DFT results

Formula & System & Theory & Remark & Grafting energy per molecule from the vapour onto the ungrafted surface (favourable when negative) [eV] \\
\hline
clean Al(111) & ordered monolayer of the phosphonic acid C12H24F3O3P (R-PO(OH)2 → RPO3H* + ½ H2, R = 12,12,12-trifluorododecyl), 3.63 molecules per nm², 1 per cell & r2SCAN+rVV10 on rev-vdW-DF2 geometries & not checked against measurements; a thicker slab binds a little more weakly & -3.49 \\